Simulation summary

compound & symmetry & case & theory & remark & enthalpy relative to the Amm2 phase [meV per atom] \\
\hline
KLaHf$_{2}$O$_{6}$ & Fm$\bar{3}$m & pressurized to 8 GPa & DFT (r2SCAN) & doubtful: it includes the strain energy of another functional's geometry & 91.75 \\